Simulation summary

Ga7Sn8RuF40 (P-1) was studied in r²SCAN, where its shear modulus equals 20 GPa and its modulus of elasticity in tension equals 48 GPa. monoclinic Pd7Ca3Si4 (C2/m, No. 12) was studied in r²SCAN, where its mass per unit volume equals 6.77 g/cc, its signed distance to the hull of all other phases (positive above) equals 42 meV/atom, its cohesive energy equals 4.62 eV/atom and its electronic density of states at the Fermi level N(E_F) equals 0.43 per eV per atom. Within r2SCAN+rVV10, a (31-1)-oriented monoclinic AlSbI6 surface (C2/m, No. 12) is found to have a surface energy per unit area of 0.12 J m-2. tetragonal CrFeTeO6 (P-421m, No. 113) was studied in r2SCAN+U, where its maximum local magnetic moment equals 4.01 Bohr magnetons, its μ_0M_s equals 0.00 T and its E(lowest non-FM order) − E(FM) equals -52 meV per magnetic atom.